Calculated properties

[ωB97M(2)//PBE0-D3(BJ)] the gas-phase reaction ZrCl3I → ZrCl2I + Cl (remark: not checked against measurements): bond dissociation enthalpy at 298 K = 472.4 kJ/mol
[PBE0-D3(BJ)//ωB97X-D3(BJ)] gaseous PhCHO, name: benzaldehyde: vertical ionization energy = 9.46 eV, adiabatic ionization energy = 9.35 eV